Simulation summary

With DFT (LDA), we obtain for a free-standing 2D crystal of SnS2 (-2.4% biaxial strain in its plane) a CBM effective mass of 0.35 m₀.
Calculations on Mg3Al2SiO8 (Cm) (+0.5% biaxial strain in the (010) plane) with HLE16 yield a CBM effective mass of 0.45 m₀.
Calculations on CuSbSeTe (R-3m) with DFT (LDA) (remark: doubtful: the gap is so narrow that the bands may be inverted) yield a CBM effective mass of 0.10 m₀.
Calculations on CTe2 (P4_2/mnm) with rVV10 yield a CBM effective mass of 0.55 m₀.
With DFT (r2SCAN), we obtain for MnAlBSnO6 (R3) (on the lattice of HgAlBSnO6) (remark: doubtful: a control may not isolate what it is meant to, or may not be quite as described) a CBM effective mass of 0.40 m₀.
Calculations on Na2Zn3Cd5P2As4 (Fmm2) with DFT (r2SCAN) yield a CBM effective mass of 0.07 m₀.
Calculations on Y2C3N6 (C2/m) with vdW-DF yield a CBM effective mass of 0.81 m₀.
With DFT (r2SCAN), we obtain for NaClF (I4/mmm) (+1.6% biaxial strain in the (110) plane) a CBM effective mass of 1.14 m₀.
With DFT (r2SCAN), we obtain for ordered Ga0.75Al0.25Se0.5S0.5 (P3m1) a CBM effective mass of 0.53 m₀.
With r²SCAN+rVV10, we obtain for C2H6Cl5TaTe (Cmc2_1) (at 4 GPa) (remark: doubtful) a CBM effective mass of 2.82 m₀.
With optB88-vdW, we obtain for AgAuS (P1) (P1 order with 62% unlike pairs) a CBM effective mass of 0.29 m₀.
As measured, ZnSe (F-43m) has an electron mass of 0.142 m_e (from low-temperature measurements). Calculations on ZnSe (R-3m) with MVS yield a CBM effective mass of 0.26 m₀.